The reaction Hf(NEtMe)4 → C12H31HfN4* + H* (by C-H scission; Hf(NEtMe)4 = tetrakis(ethylmethylamido)hafnium) at a full inhibitor layer of aniline (bound by aniline → C6H6N* + ½ H2; 2.7 per nm²), less one molecule per cell, on bare (110) face of tungsten (1.48 nm² surface unit cell, gas-phase pressure of 10 Pa) was studied in transition-state theory on r2SCAN+rVV10 (remark: not checked against measurements; an unconfirmed saddle; assumes that the H is carried off; with estimated vibrations), where its log10 of the net rate per site in s⁻¹, ignoring competing reactions (150 °C) equals 2.7, its log10 of the net rate per site in s⁻¹, ignoring competing reactions (250 °C) equals 0.8 and its log10 of the net rate per site in s⁻¹, ignoring competing reactions (350 °C) equals -0.5.
Within transition-state theory on ωB97M-V//r2SCAN+rVV10, the reaction Si-H* + Ru(acac)2(CO)2 → Si-Ru(acac)(CO)2* + Hacac (Ru(acac)2(CO)2 = bis(acetylacetonato)dicarbonylruthenium) on H-terminated Si(100)-(2×1), one H per surface dimer atom (2.36 nm² surface unit cell, gas-phase pressure of 10 Pa) (remark: r2SCAN+rVV10 missed its lab check on sticking probabilities; the saddle may be that of another motion) is found to have a log10 of the net rate per site in s⁻¹, ignoring competing reactions (150 °C) of -12.8, a log10 of the net rate per site in s⁻¹, ignoring competing reactions (250 °C) of -10.8, a log10 of the net rate per site in s⁻¹, ignoring competing reactions (350 °C) of -9.3 and a log10 of the net rate per site in s⁻¹, ignoring competing reactions (450 °C) of -8.3.